Computed values

crystal	case	functional	remark	energy above the lowest structure found for this film [meV per cation]
substrate-free HfO2 film 6 cation layers thick, cut parallel to the (110) plane of the tetragonal P42/nmc crystal	indexed with a = 3.6 Å, b = 3.6 Å, c = 5.2 Å, clean slab biaxially strained by -1.5%	r2SCAN+rVV10	not checked against measurements; it may have no barrier to the lower form; only metastable	166